SrHf<sub>15</sub>O<sub>31</sub> (P1) was studied in PBE0, where its band gap by PBE0 equals 5.55 eV.